Si: the Si(001) surface with 1 N and 3 O added, structure b836eb | PBEsol | energy relative to the starting structure -4.61 eV